r²SCAN gives Bi2InSc3O4 in Amm2 (remark: doubtful: the cell and its end members may not have kept one structure) an excess enthalpy over a mechanical mixture of I4/mmm Sc2BiO2 and I4/mmm In2BiO2 of -7.440 meV per atom.
r2SCAN+rVV10 predicts that BiInScO2 in I4mm (remark: doubtful: the cell and its end members may not have kept one structure) has an excess enthalpy over a mechanical mixture of I4/mmm Sc2BiO2 and I4/mmm In2BiO2 of 6.163 meV per atom.